Calculated properties

orthorhombic Sb₂Se₃ (Pnma, no. 62), interstitial silver, Δμi = 0 for all elements, relative to the elemental phases by HSE (remark: a lower state may be missing; not checked against measurements) => defect formation energy E^f for a mid-gap Fermi level 0.47 eV, lowest-formation-energy charge state at midgap 1 e, formation energy (charge +3, Fermi level at VBM) -0.81 eV, formation energy (charge +1, Fermi level at VBM) -0.25 eV, formation energy (charge -1, Fermi level at VBM) 2.15 eV
clean AlSb(110), neutral Te atom on Sb's site, 1.61 nm² cell by RPBE//r²SCAN+rVV10 (remark: r2SCAN+rVV10 missed its lab check; may include the trapping of the dopant's carrier; the reference's carrier lies at the surface, so it depends on that one's depth) => surface segregation energy from the 6th atomic layer, negative if favorable -0.63 eV, segregation energy, 6th atomic layer → 2nd atomic layer (negative = favourable) -0.06 eV, segregation energy from the sixth atomic layer to the third atomic layer, negative if favourable -0.26 eV, layer-6-to-layer-4 segregation energy, negative values favour segregation -0.20 eV
NH₂/H-terminated Si(100)-(2×1) (one of each per dimer, all NH₂ on the same side of the dimer row), band of the antisymmetric N-H stretch of NH2 bonded to Si (2 modes per cell) at the reacting site before the step N-H* + Hf(NEtMe)4 → N-Hf(NEtMe)3* + HNEtMe, supercell cross-section 1.2 nm² by rev-vdW-DF2 => ω_harm (intensity-weighted mean) 3456 cm⁻¹
H₃O⁺-promoted hydrolysis of the Si–H bond of Si(OH)₃-H in aqueous acid, explicit solvation by 3 further H2O, 1 mol dm⁻³ etchant, by an associative mechanism by DLPNO-CCSD(T)/CBS//B3LYP-D4 plus ωB97M-V/SMD solvation (remark: this method missed its lab check; in ωB97M-V/SMD it lies below a neighboring minimum, so is no barrier from that side; probably too high, as the hydronium must stay beside the bond) => ΔG‡(TS1) vs. separated reactants (Si–O formation + H transfer, 25 °C) 65.2 kJ mol⁻¹
ZrCp(NMe2)3 adsorbed on hydroxylated monoclinic ZrO2(-111), with 4.5 bridging OH per nm², coverage 0.75 × 10¹⁴ cm⁻², molecular state by RPBE-D3//r²SCAN+rVV10 (remark: not checked against measurements; partly dissociated, with a bond stretched by over 18%; a bond of the surface opens) => E_slab+ads − E_slab − E_ads,free -1.54 eV
diffusion of the interstitial O in bulk C54 TiSi2 by RPBE (remark: the same calculation in r2SCAN missed its lab check) => migration energy 0.35 eV
wurtzite AlN, complex of a beryllium-on-aluminum substitution and a titanium-on-aluminum substitution, charge -1, spin 1/2, about Cs symmetry, nucleus: N with 3 Al at 1.87 Å and 1 Ti at 2.14 Å, 2.14 Å from the atom with the most spin by r²SCAN on HSE06 geometries => e²Qq/h (¹⁴N) 0.25 MHz, spin-up minus spin-down electron count in the atom's Voronoi cell 0.030 electrons
α-cristobalite SiO2(101) with 4.9 single silanols per nm², gain peak (mostly the symmetric C-H stretch of CH3 bonded to N) in the infrared difference spectrum (after less before, reacting groups only, field normal to the surface, 20 cm-1 line width) of the step O-HfCl3* + Me2NNH2 → O-HfCl2(NHNMe2)* + HCl (earlier: HfCl4 binds at O-H and loses Cl as HCl), 1.6 nm² cell by r²SCAN+rVV10 (remark: not checked against measurements; the product may have lower forms) => increase in IIR per cell, reported as one line of the same peak amplitude 33 km/mol
4H-CSi, nickel-on-silicon substitution, polytype 4H, Si h-site, defect charge -2, spin 2S = 2, no carrier-phonon scattering, N_def = 1×10²⁰ cm⁻³, orientational average by r²SCAN + T-matrix and Boltzmann transport (remark: this method missed its lab check on dopants that give free carriers; the defect's scattering is probably a little low; leaves out scattering by the defect's spin or reorientation) => κ_lat(200 K) 295 W m⁻¹ K⁻¹, κ_lat(400 K) 128 W m⁻¹ K⁻¹, κ_lat(600 K) 87.7 W m⁻¹ K⁻¹
a single W adatom at an A step (with a square microfacet) of Os(0001) by transition-state theory on PBEsol with r²SCAN+rVV10's prefactor (remark: the same calculation in r2SCAN+rVV10 missed its lab check on barriers) => hopping rate per path for step descent at 25 °C 1.9e-12 s⁻¹, hopping rate per path for step descent at 100 °C 1.4e-07 s⁻¹, hopping rate per path for step descent at 250 °C 0.052 s⁻¹, hopping rate per path for step descent at 400 °C 62 s⁻¹
zinc-blende InP, gallium-on-phosphorus substitution, charge +3, spin 1/2, about Cs symmetry, nucleus: In with 4 P at 2.53 to 2.63 Å, 3.66 Å from the atom with the most spin, mean of 2 alike by HSE (remark: this charge is never the stable one; the isotropic part lacks core polarization) => Fermi contact hyperfine parameter a of ¹¹⁵In 22.9 MHz, b(¹¹⁵In) (A∥ = a + 2b) 1.49 MHz
InGaZnO₄ in the R3m structure with 11.1% As occupancy of the Zn positions (dopant density 1.4×10²¹ cm⁻³), crystal whose Ga and Zn sit in distinct layers, charge-neutral dopants in a periodic supercell, lattice of the undoped host from r2SCAN, local symmetry 1, spin-orbit omitted by r²SCAN (remark: not checked against measurements; another form is close in energy, and other methods may prefer it) => penetration of the Fermi level into the conduction band 1.080 eV
bare TiN(100), surface N atom (bonded to 5 Ti, and to Ti of the adsorbate; level with the adsorbate-free surface's top heavy atom) beside the adsorbed product of the step TiCl3* → TiCl2* + Cl* (earlier: TiCl4 dissociates at its bond to Cl), coverage 0.86 per nm² by PBEsol ΔSCF on r²SCAN+rVV10 geometries (remark: its lab check passed, but had no case like this; the product may have lower forms) => N 1s core-level binding energy relative to EF (calibrated against one experimental peak) 397.60 eV, N 1s chemical shift referenced to the substrate's own N 1s line 0.17 eV
Ni_ads on free-standing monolayer puckered SnS by rev-vdW-DF2 (remark: the same atoms are lower as another defect; not checked against measurements) => neutral defect formation energy referenced to fcc Ni 1.13 eV
reaction 13/6 [AlCl3]2(g) + ZrI4(g) + 13/2 H2(g) → ZrAl3(s) + 4/3 AlI3(g) + 13 HCl(g) by RPBE//rev-vdW-DF2 (remark: this method missed its lab check, putting depositions too far uphill) => ZPE-uncorrected reaction energy (electronic energies only) 14.08 eV, reaction Gibbs energy at 200 °C with all gaseous species at partial pressures of 1 bar 10.71 eV, reaction Gibbs energy at 300 °C with all gaseous species at partial pressures of 1 bar 10.02 eV, reaction Gibbs energy at 400 °C with all gaseous species at partial pressures of 1 bar 9.34 eV
Al₃Nb (I4/mmm, no. 139), D0₂₂ type, tensile loading along [001] superimposed on 2 GPa hydrostatic tension held fixed, remaining stresses relaxed, stress and strain referred to the hydrostatically stretched state by r²SCAN (remark: past the first instability in r2SCAN) => ΔV/V0 at 17.5% tensile strain 15.0 %, ΔV/V0 at 20% tensile strain 17.2 %, ΔV/V0 at 22.5% tensile strain 19.4 %, ΔV/V0 at 25% tensile strain 21.6 %, ΔV/V0 at 27.5% tensile strain 23.8 %, ΔV/V0 at 30% tensile strain 26.1 %
MoP (P6̄m2, no. 187), diffusion of interstitial oxygen, highest TS for 2D diffusion in the (001) plane, O coordination: 1 P + 2 Mo by r²SCAN => lower vibrational energy ħω of O perpendicular to the migration path (host atoms fixed) 79 meV, ħω of O (stiffer of two modes perpendicular to the path, fixed host) 88 meV
unsupported 8-cation-layer Hf₀.₅Zr₀.₅O₂ (001) slab cleaved from the tetragonal P42/nmc phase, orientation given in the axes of a 3.6 × 3.6 × 5.2 Å cell, Hf planes alternating with Zr planes, 2 H₂O per surface, in-plane cell area 26 Å² by HSE06 on r²SCAN+rVV10 geometries (remark: not checked against measurements; it may have no barrier to the lower form; sensitive to the arrangement of H; only metastable; the k-mesh can miss a band edge) => depth of the valence band maximum below the higher of the two surface vacuum levels 6.69 eV, ionization energy of the surface with the lower vacuum level 5.83 eV, χ (face with higher E_vac) 1.46 eV, electron affinity (EA) on the lower-vacuum-level side 0.60 eV, calculated energy band gap (counting any surface states) 5.23 eV
ZrO₂ in the polar orthorhombic Pca2_1 structure with N substituted on 3.12% and Cl on 3.12% of the anion sites, fully relaxed Zr₃₂O₆₀N₂Cl₂ supercell by LDA (remark: not checked against measurements) => mean optical dielectric constant 5.69
H migration along a Σ3 [11̄0](111) symmetric tilt boundary of bcc-W by GGA-PBEsol (remark: the same calculation in r2SCAN missed its lab check) => relative energy of substitutional H, referenced to the most stable H state there 1.60 eV, relative energy of interstitial H, referenced to the most stable H state there 0.00 eV
MgSe₂Zn (P4̄m2, no. 115), bromine-on-selenium substitution, ordered alloy, chemical potentials referenced to the elemental phases by rev-vdW-DF2 with HSE06 band edges (remark: not checked against measurements) => defect formation energy E^f for a mid-gap Fermi level 0.00 eV, lowest-formation-energy charge state at midgap 1 e
amorphous In-Ga-Zn oxide (In:Ga:Zn = 4:1:1), O atom (bonded to 2 In, 1 Ga and 1 Zn; 3.46 Å from the defect) at an O vacancy (charge +2; the missing O was bonded to 2 In and 1 Ga; nearest metals In at 2.3 Å, Ga at 2.6 Å, In at 2.8 Å, Zn at 3.0 Å and In at 3.8 Å) by HSE06 on r²SCAN geometries (remark: such values missed their lab check; a learned potential made the glass) => ¹⁷O quadrupolar coupling constant C_Q 2.08 MHz
clean iridium (111) surface, ordered monolayer of C6H6O (R-OH → RO* + ½ H2, R = phenyl), 3.93 molecules/nm², 2 per cell by rev-vdW-DF2 (remark: this kind of calculation missed its lab check; a ring has leant over, and binds through its carbons) => film thickness from the topmost atom of the uncoated substrate to the topmost atom of the monolayer, ignoring hydrogen 3.9 Å
ZnO (P63mc) with Bi on 6.25% of the Zn sites (2.6×10²¹ cm⁻³), periodic array of neutral dopants, at the undoped r2SCAN lattice by r²SCAN (remark: not checked against measurements) => SOC-induced change in EF − E_CBM (undoped host, rigid-band approximation, same electron concentration) 0.000 eV